First-principles data

## AgP15 (P-1), (001) surface, ending in P over 2 P, 2 P, P and P, from the bulk band edges
r2SCAN+rVV10 results
ionization potential: 5.3 eV

## CaIrF6 (C2/m)
r2SCAN+rVV10 results
layer electron affinity: 6.59 eV
layer thickness between outermost nuclei: 2.59 Å
layer spacing in the crystal: 3.86 Å
shortest contact between layers: 2.65 Å

## tetragonal O9 Sr1 V4(111) surface (P4/n), terminated by O (out of VO2) over O (out of VO2), VO (out of VO2), O, VO (out of VO2) and O
r2SCAN+U results
filled surface states above valence top: 0.58 eV
empty surface states below conduction bottom: 0.23 eV
tensile surface stress averaged over directions: 0.5 N/m

## hexagonal Y(OH)3, oxygen vacancy (V(O))
DD-RSH-CAM results
remark: further charges may be stable
transition level above valence band (+2/0): 4.47 eV
transition level below conduction band (+2/0): 3.13 eV

## tetragonal Ge1 O8 Zr3 (I-42m), native germanium interstitial (Ge(i))
HSE06 results
transition level above valence band (-2/-4): 5.11 eV
transition level below conduction band (-2/-4): 0.61 eV

## rhombohedral As6 O24 Sr1 Zr4 (R-3), strontium vacancy (V(Sr))
r2SCAN with HSE06 band edges results
zero phonon line (electron capture at charge -1): 4.67 eV
relaxation energy (electron capture at charge -1): 1.65 eV
mean phonon energy (electron capture at charge -1): 63 meV
lower bound on the Huang Rhys factor (electron capture at charge -1): 26.1
classical barrier to nonradiative capture (electron capture at charge -1): 1.39 eV
emission peak if radiative (electron capture at charge -1): 3.03 eV

## orthorhombic Mn1 Rb2 Te2(130) surface (Ibam), terminated by Rb over half a layer of Te and RbTe
r2SCAN+rVV10 results
moment within spheres of topmost atoms (Mn): 4.30 μB

## monoclinic Ba3 Bi2 O16 P4 (C2/c), lanthanum-on-barium substitution (La(Ba)), 4e (0, 0.05, 0.25)
r2SCAN with HSE06 band edges results
zero phonon line (hole capture at charge 0): 3.88 eV
relaxation energy (hole capture at charge 0): 1.64 eV
mean phonon energy (hole capture at charge 0): 45 meV
lower bound on the Huang Rhys factor (hole capture at charge 0): 36.6
classical barrier to nonradiative capture (hole capture at charge 0): 0.77 eV
emission peak if radiative (hole capture at charge 0): 2.24 eV

## orthorhombic ordered MgSe0.8S0.2 (Immm), native sulfur interstitial (S(i)), in the growth limit that most favours this defect
r2SCAN with HSE06 band edges results
formation energy with Fermi level in mid gap: 1.87 eV

## wurtzite ZnO (P63mc), Li on Zn's site next to Na on Zn's site
HSE06 results
remark: a level of Li_Zn(0) may be missing; Li_Zn probably holds its hole too weakly here; a level of Na_Zn may be missing
binding energy (positive if they attract) (Fermi level at the valence band's top): 0.39 eV
binding energy (positive if they attract) (between neutral defects): 0.39 eV

## fluorite-type PtGa2(100) surface, terminated by half a layer of Ga over Pt
r2SCAN results
outer atoms move out from slab middle (Ga): -0.36 Å

## GdTi0.875Sc0.125O3 (Pnma), substitutionally disordered alloy
HSE06 results
theoretical band gap: 2.1 eV